DFT results

## Ti6Si2BC [C2/m], +2% biaxial strain in the (001) plane
r²SCAN+rVV10 results
density of states within about 0.2 eV of the Fermi level: 0.631 states/eV per atom

## FeCoSi [P3m1, No. 156]
DFT-PBEsol results
theoretical band gap: 0.00 eV

## Fe3B (triiron boride) [Pnma, No. 62], under biaxial strain of -1% in the (010) plane
DFT-HSE06 results
density of states within about 0.4 eV of the Fermi level: 0.237 states/eV per atom
spin polarisation near the Fermi level: -21.94 %
largest spin moment on one atom: 2.900 μB

## Mn4FeAl2O [P-3m1]
DFT-PBEsol results
lattice constant a: 2.630 Å
lattice constant c: 14.70 Å
density: 6.515 g/cm³
mean distance to the nearest neighbour: 2.306 Å

## Au3Ni4In2 [C2/m, No. 12], under biaxial strain of +1% in the (001) plane
PET-OMAD-S (machine-learned potential) results
volume: 14.6 Å³/atom

## ZrSPo [Pnma, No. 62], +1% axial strain in the [100] direction
HSE06+D3(BJ) results
theoretical band gap: 0.00 eV

## ScCuS2O8 [C2/m, No. 12]
DFT-HSE06 results
theoretical band gap: 4.21 eV

## NaHoO2 [R-3m]
DFT-PBEsol results
elastic constant C44: 35.61 GPa
largest spin moment on one atom: 3.848 μB
Poisson's ratio (Hill average): 0.239
longitudinal speed of sound in a polycrystal: 4.880 km/s
transverse speed of sound in a polycrystal: 2.860 km/s
elastic Debye temperature: 396.1 K